DFT results

baddeleyite (ZrO₂), zinc at the zirconium position, overall spin moment 2 μB when the defect charge is +2, 1 μB when it is +1 by r²SCAN (remark: the same atoms are lower as another defect; one charge is never the lowest (negative U); the host also self-traps holes; from an extrapolated curve; such barriers missed their lab check, and real ones can be far lower) -> classical h⁺ capture barrier (CCD curve crossing, q_initial = +1) 0.18 eV, Marcus hole-capture barrier, q = +1 0.20 eV
zinc-blende ZnS, silicon at the zinc position by r²SCAN -> Bader charge on Si for defect charge state q = +2 2.67 e, Bader charge on Si for defect charge state q = 0 1.25 e
AlMe2(OiPr) adsorbed on hydroxylated monoclinic HfO2(001), with 7.6 bridging OH per nm², coverage 0.95 per nm², intact by r2SCAN+rVV10 -> net atoms-in-molecules (Bader) charge on the adsorbate 0.10 e, adsorption-induced vacuum level shift -0.21 eV
amorphous indium tungsten oxide (In:W = 5:1 in atomic ratio) with interstitial hydrogen by DD-PBE0 (remark: a learned potential made the glass; the activation energy is too high, to judge by measurements on In-Ga-Zn oxides) -> σ(Em) for long-range migration from the deepest site, over samples, q = +1 0.23 eV
antipolar orthorhombic (Pbca) ZrO2 with Sr on 3.12% of the cation sites and Ta on 6.25% of the cation sites, stress-free, one quasi-random Zr29Ta2SrO64 cell by r2SCAN+rVV10 -> CN_eff(O) 3.4, average length of bonds to O 2.141 Å
reaction Ru(tmm)(CO)3* → Ru(tmm)(CO)2* + CO* on Ru(10-15) precovered with 2.4 tmm per nm², 1.69 nm² cell, tmm: trimethylenemethane by harmonic transition-state theory on rev-vdW-DF2 (remark: this method missed its lab check on clean surfaces' barriers; may be too fast, as any rise to the separated fragments isn't counted) -> log10 of the reactive sticking coefficient at 300 °C, neglecting site blocking by the layer 0.0
α-cristobalite SiO₂(101) slab bearing 4.9 single silanols (≡Si-OH) per square nanometer of surface, band of the rock of CH3 bonded to N (mixed with the antisymmetric N-C stretch of CH3 bonded to N; the 3rd highest in wavenumber of 3 such; 6 modes per cell) at the reacting site after the step O-H* + HfCp(NMe2)3 → O-Hf(NMe2)3* + CpH, 1.6 nm² supercell by r2SCAN+rVV10 (remark: such values missed their lab check in r2SCAN+rVV10; the product may have lower forms) -> intensity-weighted average harmonic wavenumber 1068 1/cm, harmonic wavenumber with deuterium substituted for hydrogen 825 1/cm
cleavage of Si₃H₈* into SiH₃SiHSiH₃* + H* on a CoSi₂(111) slab terminated by Si and pre-covered by 1.3 diisopropylacetamidinate per nm², 1.49 nm² cell, iPr-amd: N,N'-diisopropylacetamidinate by harmonic transition-state theory on rev-vdW-DF2 (remark: this method missed its lab check on clean surfaces' barriers; an adsorbed state may be short-lived) -> 300 °C reverse rate constant per site at unit coverages, log10(k/s⁻¹) 0.0
ordered Ga₀.₂₅Al₀.₇₅P in P4̄3m, cobalt at the gallium position, alloy with ordered site occupancies by HSE06 (remark: less sure for a partly filled d or f shell; a charge may not be stable; this method missed its lab check) -> (0/+) level relative to the valence band maximum 0.05 eV, (0/+) level's depth below the conduction band minimum 2.26 eV
Al2O3 on 4H-SiC(0001), Al atom (bonded to 3 O at 1.77 to 2.17 Å and 1 C at 1.91 Å; 2.1 Å from the defect's centre; 0.9 Å into the amorphous Al2O3 from the interface at the C face (000-1) of 4H-SiC) at an O vacancy (charge +2; 1.8 Å into the amorphous Al2O3 from the interface at the C face (000-1) of 4H-SiC) in a stack by HSE06 ΔSCF (remark: atoms' shifts narrowly missed their lab check; one small model of the interface; includes a wider rearrangement of the stack; atoms move off their sites; the frozen core made Al's shifts 12% off in test molecules) -> change in the same atom's Al 2p binding energy on introducing the defect 1.27 eV
intermediate in the aqueous oxidation of the Si-Si bond of Si(OH)3-SiH2CH3 (a cluster model of carbon-doped silicon) by H2O2, 3 further explicit waters, etchant at 1 mol/L, multistep oxidation; at this point: adduct by B3LYP-D4/C-PCM -> silicon–silicon separation along the bond to the leaving group 2.347 Å
splitting of surface-bound CH₃OH into surface-bound CH₂OH and one hydrogen adatom on rhodium (111) precovered with methylcyclopentadienyl at an areal density of 1.9 nm⁻², 1.57 nm² surface supercell by r2SCAN+rVV10//rev-vdW-DF2 (remark: the same calculation in rev-vdW-DF2 missed its lab check on clean surfaces' barriers; any barrier to entering the layer is left out; the slab's lower magnetic state isn't used) -> ETS relative to the gas-phase reactant -0.03 eV
ordered Hf₀.₅Zr₀.₅O₂ in P1̄, interstitial potassium, ordered compound, μi set to the pure elements by rev-vdW-DF2 with HSE06 band edges (remark: a lower state may be missing; not checked against measurements) -> energy of defect formation with the Fermi level at the gap centre 3.89 eV, favoured charge state with the Fermi energy at the middle of the band gap 1 e
4H-SiC in P63mc, S on Si's site, 4H polytype, charge -1, Cs symmetry, atom: the defect's S, with 3 C as neighbours by RPBE at r2SCAN's lattice -> Einstein wavenumber ν̃_E in the stiffest direction with the remaining atoms held fixed (supercell of 96 sites, one k-point) 367 1/cm
amorphous In-Zn oxide (In:Zn = 1:5), Zn atom (with a share of the trapped electrons; neighbours O at 1.98, 2.08 and 2.16 Å; nearest metal Zn at 2.58 Å; 1.58 Å from the defect) at an O vacancy with one H 2.2 Å away (charge -1; as H on metal; the missing O was bonded to 4 Zn; the metals nearest to the vacant site are Zn at 1.6 Å, Zn at 1.6 Å, Zn at 1.9 Å, Zn at 2.3 Å and Zn at 3.4 Å) by LAK ΔSCF on r2SCAN geometries (remark: not checked against measurements; a learned potential made the glass; it may ionize in a larger cell; metals trap two of the electrons, and in HSE06 such forms are almost never as stable as charge +1; without the cell's charged background, about 0.2 eV higher per unit of positive charge) -> EB(Zn 2p) − ⟨EB(Zn 2p, defect-free film)⟩ 0.23 eV
ferroelectric orthorhombic (Pca2_1) Hf₀.₅Zr₀.₅O₂ with 1.56% uncompensated oxygen vacancies (per O site), (111) film with εxx = εyy = -2% in the film plane, one Hf₁₆Zr₁₆O₆₃ SQS supercell, homogeneous reversal via space group Pbcm, O atoms traversing the cation planes by r2SCAN+rVV10 -> transition-state volume per cation 32.02 Å3, theoretical VBM–CBM gap (at the transition state) 2.2 eV